First-principles data

At the LAK on r2SCAN geometries level, Si-site-doped SiGe (F-43m) with 8.7×10²⁰ N atoms per cm³ (3.7% of that sublattice) (ordered alloy, neutral dopants in a periodic supercell, undoped r2SCAN lattice parameters, without SOC) (remark: not checked against measurements) shows a VBM shift upon doping, with host-core alignment of -0.048 eV, a Bloch character retained by the valence band edge of 94 %, a fraction of the valence band edge state on nitrogen of 1.6 %, an energy shift of the bottom of the conduction band on doping, with the cores of the host atoms lined up of -0.020 eV, a spectral weight retained by the conduction band edge of 92 % and a N-projected weight of the conduction-band edge of 3.8 %.

According to HISS, silicon dangling bond with two N neighbors and one O neighbor, near the interface between Si(001) and Si₄O₅N₂ (4.1 Å into the amorphous Si4O5N2 from interface 1, total charge 0, reaction: Si-Cl + H2O → Si-OH + HCl) (remark: one path at one site in one model; an end point may not be fully relaxed; not checked against measurements) has a relative energy of the transition structure (zero: neutral passivated defect alone + gaseous H₂O) of 0.73 eV and a relative energy of the final state (zero = neutral passivated site alone + H₂O gas) of -0.11 eV.

According to harmonic transition-state theory on rev-vdW-DF2, the reaction Ru(dmbd)(CO)3* → Ru(dmbd)(CO)2* + CO* on Ru(0001) precovered with 1.3 dmbd per nm² (1.59 nm² cell, dmbd: 2,3-dimethylbutadiene) (remark: this method missed its lab check on clean surfaces' barriers; a ligand is bound by another atom than usual; may be too fast, as any rise to the separated fragments isn't counted) has a log10 of the forward rate constant in s⁻¹ at 200 °C of 12.2, a log10 of the forward rate constant in s⁻¹ at 300 °C of 12.4 and a log10 of the forward rate constant in s⁻¹ at 400 °C of 12.7.

At the ωB97M-V//r2SCAN+rVV10 level, SiH3(NiPr2) adsorbed on β-Si3N4(0001) with 6.0 NH2 and 6.0 NH per nm² (coverage 0.67 per nm², intact) (remark: not checked against measurements) shows an adsorption energy E_ads (negative = exothermic) of -0.60 eV.

At the r2SCAN on r2SCAN+rVV10 geometries level, the adsorbed product of the step SiMe3(NMe2) → SiMe3* + NMe2* on bare Cu(111) (coverage 1.14 per nm²) (remark: the product may have lower forms) shows an adsorbate-modified work function of 3.96 eV.

According to r2SCAN, substitutional nitrogen adjacent to substitutional aluminum in cubic diamond (C) (q = 0) (remark: such values missed their lab check) has a ΔE_B(C 1s) relative to the perfect crystal (initial state, mean of 3 atoms 1.9 Å from the defect centre) of 1.41 eV, a ΔE_B(C 1s) relative to the perfect crystal (initial state, mean of 3 atoms 2.2 Å from the defect centre) of -2.35 eV, a ΔE_B(C 1s) relative to the perfect crystal (initial state, mean of 6 atoms 2.6 Å from the defect centre) of 0.32 eV and a ΔE_B(C 1s) relative to the perfect crystal (initial state, mean of 3 atoms 3.1 Å from the defect centre) of 0.25 eV.

According to rev-vdW-DF2, SiMe2(NMe2)2 adsorbed on bare cubic TaN(100), distorted (molecular adsorption, coverage 0.65 nm⁻²) (remark: the same calculation in r2SCAN+rVV10 missed its lab check; partly dissociated, with a bond stretched by over 18%; the thin slab distorts; the surface is metastable, as it has a lower form) has an adsorption energy E_ads (negative = exothermic) of -2.04 eV.

According to scalar-relativistic r2SCAN, an isolated Li⁰–Kr⁰ atom pair (lowest-lying electronic state obtained) has an energy of the HOMO with the atoms 1.4 Å apart of -2.79 eV, an energy of the HOMO with the atoms 1.5 Å apart of -2.73 eV, an energy of the HOMO with the atoms 1.6 Å apart of -2.69 eV, an energy of the HOMO with the atoms 1.8 Å apart of -2.65 eV, an energy of the HOMO with the atoms 2 Å apart of -2.65 eV and an energy of the HOMO with the atoms 2.2 Å apart of -2.69 eV.